Simulation summary

orthorhombic Fr3AuCl2 in Immm, No. 71; r2SCAN+rVV10; energy spacing of the two uppermost valence bands 1.23 eV
monoclinic DyMoO4F in P21/c, No. 14; r2SCAN; energy spacing of the two uppermost valence bands 0.02 eV
orthorhombic Fr2Ni3Se4 in Fmmm, No. 69; r2SCAN+rVV10; energy spacing of the two uppermost valence bands 0.18 eV
orthorhombic Ag2GeSiTe4 in Fmm2, No. 42; r2SCAN+rVV10; energy spacing of the two uppermost valence bands 0.63 eV
Ag2AtF·H2O in P21; r2SCAN+rVV10; energy spacing of the two uppermost valence bands 0.33 eV
rhombohedral Ba2LuBiO6 in R-3, No. 148; r2SCAN; energy spacing of the two uppermost valence bands 0.00 eV
rhombohedral Cs3Rb3MgCl8 in R-3m, No. 166; r2SCAN+rVV10; energy spacing of the two uppermost valence bands 0.00 eV
cubic NaSrHfSbO6 in F-43m, No. 216; r2SCAN; energy spacing of the two uppermost valence bands 0.00 eV
monoclinic K5SiO4(OH) in C2/m, No. 12; r2SCAN; energy spacing of the two uppermost valence bands 0.00 eV
BaSn3O4 in P-62c; r2SCAN; energy spacing of the two uppermost valence bands 0.00 eV
cubic Cs2LiSmBr6 in Fm-3m, No. 225; r2SCAN+rVV10; energy spacing of the two uppermost valence bands 0.00 eV
Ba2ZnSe3 in Pnma; r2SCAN+rVV10; energy spacing of the two uppermost valence bands 0.00 eV
tetragonal Rb2In3 in I4/mmm, No. 139; r2SCAN; energy spacing of the two uppermost valence bands 0.20 eV
monoclinic InSeS in P21/c, No. 14; r2SCAN+rVV10; energy spacing of the two uppermost valence bands 0.00 eV
MgSiTeO6 in P-31c; r2SCAN; energy spacing of the two uppermost valence bands 0.00 eV
V2Fe3Ge2 in R3m; r2SCAN; energy spacing of the two uppermost valence bands 0.00 eV
tetragonal MgGaAlS4 in I-4, No. 82; r2SCAN; energy spacing of the two uppermost valence bands 0.01 eV
monoclinic ZnMoO4·H2O in C2/c, No. 15; r2SCAN; energy spacing of the two uppermost valence bands 0.11 eV
SrYAuTe2S in Cmcm; r2SCAN+rVV10; energy spacing of the two uppermost valence bands 0.09 eV
orthorhombic ordered CsI0.8Cl0.2 in Immm, No. 71; r2SCAN+rVV10; energy spacing of the two uppermost valence bands 0.00 eV
Rb2NaLiS2 in Ibam; r2SCAN+rVV10; energy spacing of the two uppermost valence bands 0.00 eV
RbTl2In3Br6 in C2/m; r2SCAN+rVV10; energy spacing of the two uppermost valence bands 0.19 eV
triclinic Lu3TaO7 in P-1, No. 2; r2SCAN; energy spacing of the two uppermost valence bands 0.06 eV
HgSnSe in R3m; r2SCAN+rVV10; energy spacing of the two uppermost valence bands 0.83 eV